Calculated properties

At the DFT (r2SCAN) level, an O atom (bonded to 1 In, 1 Ga and 1 Zn; 2.62 Å from the defect) at an O vacancy (charge +2; the missing O was bonded to 3 In; nearest metals In at 2.3 Å, In at 2.4 Å, In at 2.7 Å, Ga at 3.0 Å and Zn at 3.1 Å) in amorphous phase of In-Ga-Zn-O with 4:2:3 cation stoichiometry (remark: such values missed their lab check; a learned potential made the glass; includes a lasting rearrangement of the glass) shows a nuclear quadrupole coupling constant C_Q of ¹⁷O of 5.72 MHz and a ηQ of 0.84. According to binary-encounter-Bethe (BEB) theory on Hartree-Fock orbitals with an ωB97M-V threshold, gaseous Mo(CO)(PMe3) (name: carbonyl(trimethylphosphine)molybdenum) (remark: not checked against measurements; Hartree-Fock's electronic state may differ from DFT's) has a total electron impact ionisation cross-section at 50 eV of 21.1 Å², a total electron impact ionisation cross-section at 70 eV of 22.1 Å², a total electron impact ionisation cross-section at 100 eV of 21.3 Å², a total electron impact ionisation cross-section at 200 eV of 16.8 Å², a total electron impact ionisation cross-section at 500 eV of 9.78 Å² and a total electron impact ionisation cross-section at 1000 eV of 5.92 Å². According to rev-vdW-DF2//r2SCAN+rVV10, the etch step (*O)3SnF + HF(g) → (*O)2SnF2···*OH (HF adding across the Sn-O back bond; Sn in place of the reacting Si atom) on hydroxylated α-cristobalite SiO2(101) (4.9 OH/nm², single silanols) (computational cell spanning 1.63 nm² in the surface plane) (remark: r2SCAN+rVV10 missed its lab check on barriers) has an ETS (relative to separated reactants) of -0.29 eV and a backward barrier of 0.43 eV. At the HISS level, a Si dangling bond back-bonded to three O atoms near the interface of SiO2 on Si0.75Ge0.25(110) strained to Si (4.3 Å into the amorphous SiO2 from interface 2, total charge 0, reaction: Si• + H2 → Si-H + H) (remark: one path at one site in one model; the products have a lower arrangement; the same calculation in HSE06 missed its lab check) shows a backward barrier of 0.15 eV. At the ωB97M-V//ωB97X-D3(BJ) level, formation of the OH⁺ fragment ion via e⁻ + Si(OH) → Si + OH⁺ + 2e⁻ in the gas phase (remark: not checked against measurements) shows a thermochemical threshold at 0 K of 18.07 eV. According to DFT (PBEsol), the band of the O-H stretch of OH bonded to Ge (3 modes per cell) at the reacting site before the step O-H* + MoO2Cl2 → O-MoO2Cl* + HCl on (2×1)-reconstructed Ge(100) surface with each dimer capped by one OH and one H and all OH on the same side of the row (cell covering 1.3 square nanometres) has a ⟨d⟩ of the stretching bonds of 0.976 Å. At the HSE06-D3(BJ)//r2SCAN+rVV10 level, the reaction C2H2(g) → C2H2* (addition to dangling bonds; one C atom bonds to each site) at two neighbouring rebonded atoms at a step's foot (bare Si and bare Si) on Si(001)-(2×1) with SB steps having rebonded edges and H passivation away from the reaction site (cell cross-section 4.73 nm² parallel to the surface) (remark: not checked against measurements; one of the step's bonds has already formed) shows an E_ads before reaction (negative = bound) of -1.01 eV. At the PBEsol ΔSCF on r2SCAN+rVV10 geometries level, a C atom (in C2H6ClSi; bonded to 3 H and Si; one of 2 alike) of reacted SiMe2Cl2 (split into C2H6ClSi (on O and Ru) and Cl (on Ru)) on 0.25 ML O(hcp)/Ru(0001)-(2×2) (coverage 0.99 × 10¹⁴ cm⁻²) (remark: not checked against measurements; other products may be lower; the hole is probably overscreened in this small cell) shows a core-level C 1s binding-energy shift (relative to C bonded to 3 H and Si in gaseous SiMe2Cl2, after adding the adsorbate-free surface's work function) of -0.82 eV. According to scalar-relativistic r2SCAN, a two-atom system of uncharged Ti and Ba in free space (lowest-energy state found, ratio of the interatomic potential to the unscreened nuclear repulsion) (remark: not checked against measurements) has a screening function χ at an internuclear separation of 0.7 Å of 0.0250, a screening function χ at an internuclear separation of 0.8 Å of 0.0181 and a screening function χ at an internuclear separation of 0.9 Å of 0.0134. According to scalar-relativistic r2SCAN, a two-atom system of uncharged N and Rb in free space (lowest-energy electronic state found) has a splitting between the two lowest-energy electron configurations found (R = 2 Å) of 0.90 eV and a splitting between the two lowest-energy electron configurations found (R = 2.2 Å) of 0.44 eV. At the optB88-vdW//r2SCAN+rVV10 level, tricarbonyl(trimethylenemethane)ruthenium adsorbed on a full inhibitor layer of benzotriazole (bound by benzotriazole + NH2* → C6H4N3* + NH3; 3.4 per nm²), less one molecule per cell, on amorphous Si3N4 with surface densities of 4.3 NH2 and 4.3 NH per nm² (cell footprint 1.16 nm²) (remark: not checked against measurements; one patch of a glass that a learned potential made; the slab has a lower form) shows a molecular ΔE_ads (negative for binding) of -0.94 eV. According to r2SCAN on HSE06 geometries, a missing oxygen atom in baddeleyite (ZrO2) (charge +1, spin 1/2, on the O site with 3 Zr at a mean 2.09 Å, about C1 symmetry, nucleus: Zr with 6 O at 2.05 to 2.17 Å, 4.15 Å from the atom with the most spin) (remark: hardly checked against measurements for such a metal; the orbital term is left out, and may be large; the isotropic part lacks core polarization; in a test radical the isotropic part was over 25% off the all-electron value) has a ⁹¹Zr anisotropic hyperfine coupling constant b (A∥ = a + 2b) of -8.75 MHz. According to transition-state theory on ωB97M-V//r2SCAN+rVV10, H2 adsorbed on MoCl4* + Cl* on a-Ta2O5 (from MoCl5, 4.7 OH/nm², one O moved from the surface to Mo on relaxation) (cell footprint 1.27 nm²) (remark: not checked against measurements; one patch of a glass that a learned potential made; the precursor's own reaction is doubtful; the reference surface relaxed to a lower form; the slab has a lower form) has an Arrhenius parameter Ea of molecular desorption at 250 °C of 0.02 eV, a lg(k_des/s⁻¹), molecular desorption, T = 150 °C of 12.3, a lg(k_des/s⁻¹), molecular desorption, T = 250 °C of 12.4, a lg(k_des/s⁻¹), molecular desorption, T = 350 °C of 12.4 and a lg(k_des/s⁻¹), molecular desorption, T = 450 °C of 12.4. At the DFT (r2SCAN) level, silicon on the gallium site with added hydrogen near the interface of a-SiO2 on a-InGaZnO4 (at a depth of 2.5 Å in amorphous InGaZnO4 from interface 1) (remark: one site in one model; not checked against measurements) shows a binding energy versus interstitial H 6.0 Å into amorphous InGaZnO4, positive if bound, p-type limit with EF at the a-InGaZnO4 VBM of -0.34 eV, a binding energy (positive if bound) relative to interstitial H 6.0 Å into the amorphous InGaZnO4, Fermi level at mid-gap of amorphous InGaZnO4 of -0.34 eV and an E_bind (> 0 if bound) relative to interstitial H 6.0 Å into amorphous InGaZnO4, EF at CBM (a-InGaZnO4) of -0.34 eV. According to PBEsol + Landauer transport, S at the Σ5 (310)[001] symmetric tilt grain boundary in fcc Rh (interstitial, 4.38 solute atoms per nm²) (remark: the same calculation in r2SCAN missed its lab check on pure metals' clean boundaries; the solute changed the boundary's structure; may not be converged) has a solute-induced increase in specific grain boundary resistance of 0.096 fΩ m², a resistance–area product (RA) of 0.639 fΩ m², a ⟨R⟩, average electron reflection probability of 60.0 % and an areal Landauer conductance of 0.9389 ×10¹⁵ S/m². According to transition-state theory on optB88-vdW//r2SCAN+rVV10, the reaction HfCl4 → HfCl3* + Cl* at a full inhibitor layer of acetylacetone (enol) (bound by Hacac → C5H7O2* + ½ H2; 3.4 per nm²), less one molecule per cell, on bare TiN(100) (1.78 nm² cell, gas at 10 Pa) (remark: not checked against measurements; from a constrained structure, not a true saddle; the rate leaves out the wait in a deeper state, so may be far too fast; the top may be a constrained point on the way into the layer; with estimated vibrations) has a log10 of the backward rate constant (s⁻¹) at 250 °C of -3.1 and a log10 of the reaction probability at 250 °C of 0.0.